Calculated properties

formula; symmetry; theory; result
NiRhGe4; P4/mmm; r2SCAN, with independent particles; "film k at 193 nm 2.56; optical constant n of the film at a wavelength of 193 nm 1.20; layer thickness d (OD = 3, λ = 193 nm) 43 nm"
Ni3InH; Pm-3m; r2SCAN, with independent particles; "film k at 193 nm 1.72; optical constant n of the film at a wavelength of 193 nm 1.95"